Computed values

formula  symmetry  system  functional  remark  result
CdSnSiGeO₇  P1, No. 1  +1.2% uniaxial strain along [010]  mBJ  doubtful  reciprocal of the direction-averaged inverse hole effective mass 2.323 m0
Pb₂HfTiO₆  Pmm2, No. 25  -  r2SCAN  doubtful  reciprocal of the direction-averaged inverse hole effective mass 0.552 m0
Sn₂Ge₂P₂IBr  -  isolated sheet, +0.75% biaxial strain in its plane  PBEsol  doubtful  reciprocal of the direction-averaged inverse hole effective mass 0.575 m0
WMo3Te8  Pmm2  -  rVV10  -  reciprocal of the direction-averaged inverse hole effective mass 1.330 m0
InAu₇O₄  C2/m, No. 12  -  r2SCAN  doubtful  reciprocal of the direction-averaged inverse hole effective mass 0.992 m0
BiSb₅Te₉  -  isolated sheet  PBE  -  reciprocal of the direction-averaged inverse hole effective mass 0.549 m0
Li3Ag2F5  Immm  -1.6% biaxial strain in the (001) plane  PBEsol  -  reciprocal of the direction-averaged inverse hole effective mass 1.960 m0; strain energy 1.809 meV per atom; ⟨σ∥⟩ (tension positive) -1.757 GPa
KScZr₂O₆  P4/mmm, No. 123  -  PBE  doubtful  reciprocal of the direction-averaged inverse hole effective mass 1.294 m0
Sr₂HfTiO₆  P4/mmm, No. 123  -1.5% biaxial strain in the (100) plane, other dimensions held  PBEsol  -  reciprocal of the direction-averaged inverse hole effective mass 1.179 m0; strain energy 8.488 meV per atom; ⟨σ∥⟩ (tension positive) -6.965 GPa
ZnIn₂Te₄  I4̄, No. 82  at 6 GPa  PBEsol  -  reciprocal of the direction-averaged inverse hole effective mass 0.143 m0
Rb₄ZrSe₄  P4̄3m, No. 215  +2% biaxial strain in the (110) plane  PBEsol  doubtful  reciprocal of the direction-averaged inverse hole effective mass 3.685 m0
ordered Zn₀.₅Hg₀.₅Br₂  -  isolated sheet, +1.2% biaxial strain in its plane  PBEsol  -  reciprocal of the direction-averaged inverse hole effective mass 0.793 m0; strain energy 1.380 meV per atom; average in-plane stress σ2D (+ tensile, − compressive) 0.514 N/m
CoAlO3  R-3  at 3 GPa  PBEsol  doubtful  reciprocal of the direction-averaged inverse hole effective mass 4.178 m0
Na₄SeSO₈  F222, No. 22  -3.6% uniaxial strain along [100], other dimensions held  r2SCAN  doubtful  reciprocal of the direction-averaged inverse hole effective mass 4.353 m0
Y₂GeSiO₇  Cm, No. 8  -  r2SCAN  doubtful  reciprocal of the direction-averaged inverse hole effective mass 3.073 m0
AlTaO₄  Cmc2₁, No. 36  -  PBE+U  doubtful  reciprocal of the direction-averaged inverse hole effective mass 1.237 m0
Pb₂BiNbO₆  Pmm2, No. 25  -  r2SCAN+rVV10  doubtful  reciprocal of the direction-averaged inverse hole effective mass 1.405 m0
RbKPb2I6  P4/mmm  -  PBE  -  reciprocal of the direction-averaged inverse hole effective mass 0.107 m0
ordered Mg₀.₁₂₅Zn₀.₈₇₅O  Pm, No. 6  -1% uniaxial strain along [001]  PBEsol  -  reciprocal of the direction-averaged inverse hole effective mass 0.506 m0
CdZnH₂F₂  Cmmm, No. 65  -  PBEsol  doubtful  reciprocal of the direction-averaged inverse hole effective mass 0.559 m0
NaBiS2  R-3m  -0.8% biaxial strain in the (0001) plane  PBE  doubtful  reciprocal of the direction-averaged inverse hole effective mass 0.897 m0
ordered K₀.₅Na₀.₅Cl  P3̄m1, No. 164  +1.5% biaxial strain in the (0001) plane, other dimensions held  rev-vdW-DF2  -  reciprocal of the direction-averaged inverse hole effective mass 1.456 m0; strain energy 1.776 meV per atom; ⟨σ∥⟩ (tension positive) 0.696 GPa
ordered WSe₁.₅S₀.₅  -  isolated sheet, +0.5% biaxial strain in its plane  PW91  -  reciprocal of the direction-averaged inverse hole effective mass 0.431 m0
gahnite (ZnAl₂O₄)  -  -  PBE  doubtful  reciprocal of the direction-averaged inverse hole effective mass 0.879 m0
Pb₂ScNbO₆  Amm2, No. 38  -  PBEsol  -  reciprocal of the direction-averaged inverse hole effective mass 0.571 m0
Ba₃ZrTi₂O₉  Cmm2, No. 35  -  PBEsol  doubtful  reciprocal of the direction-averaged inverse hole effective mass 1.299 m0
Ge₃N₄  I4̄3d, No. 220  -2.25% biaxial strain in the (110) plane, other dimensions held  PBE  doubtful  reciprocal of the direction-averaged inverse hole effective mass 1.855 m0; strain energy 17.06 meV per atom
ordered Ge₀.₅Sn₀.₅O₂  F4̄3m, No. 216  -  PBEsol  doubtful  reciprocal of the direction-averaged inverse hole effective mass 2.618 m0
CdZnSc₄O₈  F4̄3m, No. 216  on the lattice of CdZnIn4O8  PBEsol  doubtful  reciprocal of the direction-averaged inverse hole effective mass 0.909 m0
ZrTi₂GeO₈  P2, No. 3  +3% uniaxial strain along [010]  PBEsol  doubtful  reciprocal of the direction-averaged inverse hole effective mass 3.354 m0
HfSnS₄  P3m1, No. 156  +1% biaxial strain in the (0001) plane  PBE+D3(BJ)  -  reciprocal of the direction-averaged inverse hole effective mass 0.790 m0; strain energy 1.975 meV per atom; ⟨σ∥⟩ (tension positive) 1.527 GPa
ordered W₀.₇₅Mo₀.₂₅O₃  P4, No. 75  -3.6% biaxial strain in the (100) plane  PBEsol  doubtful  reciprocal of the direction-averaged inverse hole effective mass 1.830 m0